Calculated properties

| Formula | Symmetry | Case | Method | Remark | Ionization potential (IP) [eV] |
|---|---|---|---|---|---|
| Ga2STe | - | neutral antisite S on the Te sublattice (STe) in a sheet, 32-atom host supercell | LDA | doubtful | 5.8 |
| Mo2S3Se | Pm | 2D form, 1L | r2SCAN+rVV10 | doubtful | 6.2 |
| NaRhSe2(11-20) surface | R-3m | film thickness 9.4 Å | SCAN | - | 4.4 |
| As2Mg2Sr(11-20) surface | P-3m1 | film thickness 4.4 Å | LDA | - | 4.5 |
| calcium orthostannate (Ca2SnO4) | Pbam | (100) face, film thickness 5.7 Å | r2SCAN | - | 5.5 |
| CuBiO2 | C2/m | (010) surface, 5.4 Å film | HSE06 | - | 5.2 |
| Pb3S2Se(010) surface | P21/m | film thickness 8.4 Å | PBEsol | - | 4.6 |
| Cs2PtH4 | P42/mnm | (100) surface, 15.2 Å film | PBEsol | - | 4.4 |
| K2Li2SnTe4 | Fmm2 | (110) surface, 17.3 Å film | MVS | - | 6.0 |
| Cd3HgSe4(010) surface | Pmc21 | film thickness 14.9 Å | r2SCAN | - | 5.9 |
| AsGaInN(110) surface | Pmc21 | film thickness 6.6 Å | r2SCAN+D4 | - | 5.4 |
| BrHNa2O(010) surface | P21/m | film thickness 5.6 Å | HSE06 | - | 6.1 |
| BaCuAs | I41md | (110) surface, 7.8 Å film | HISS | - | 3.9 |
| In3AsS3 | Cm | (010) surface, 4.0 Å film | rMS-RPBEl | doubtful | 5.7 |
| Cl6CsLiTe(11-20) surface | P312 | film thickness 9.9 Å | HSE06 | - | 7.1 |
| KNa2VSe4 | I-42m | (100) surface, 7.5 Å film | r2SCAN | - | 5.9 |
| GeSbTe3 | R-3 | 2D form, 2 layers thick | optB86b-vdW | - | 4.9 |
| AgO6V2(110) surface | P-1 | film thickness 9.9 Å | PBEsol+U | - | 6.6 |
| La2FePdO6 | R-3 | (11-20) surface, 8.5 Å film | PBEsol | not the ground state | 5.1 |
| Ga2SSe | - | Bi-for-Se substitution (BiSe) in a sheet, sublattice concentration 1/8 | r2SCAN | doubtful | 5.8 |
| Mn2NiO8 | - | sheet | HSE12 | - | 9.8 |
| BaCdOS | P63mc | (11-20) surface, 6.3 Å film | r2SCAN | - | 4.8 |
| MgSSe2Zn2(100) surface | Imm2 | film thickness 9.9 Å | r2SCAN | - | 6.1 |
| cesium hexafluoroaurate (CsAuF6) | R-3 | (11-20) face, film thickness 11.9 Å | HISS | - | 11.4 |
| CrTe4Ti2 | - | (110)-cut slab, around 7 Å in thickness, indices relative to the ordered structure's axes, outermost Te exchanged for S | r2SCAN | doubtful | 4.7 |
| AlInSe3 | - | neutral missing Se atom (VSe) (next to 1 Al) in a sheet, 45-atom host supercell | PBEsol | doubtful | 6.1 |
| CaGeSr(100) surface | P4/nmm | film thickness 17.1 Å | PBEsol+D3(BJ) | - | 2.9 |
| antifluorite magnesium germanide(110) surface | Fm-3m | film thickness 6.7 Å | MGGAC | - | 4.3 |
| GaInSTe | R3m | 2D form, 1L | r2SCAN+D3(BJ)-ATM+SOC | doubtful | 6.0 |
| imiterite (Ag2HgS2) | P21/c | (010) face, film thickness 3.9 Å | r2SCAN+SOC | - | 5.4 |
| As3Ga5PSb(010) surface | Cm | film thickness 4.0 Å | HSE06 | - | 5.6 |
| Ag3AuSe2(10-10) surface | R32 | film thickness 6.3 Å | r2SCAN | - | 5.8 |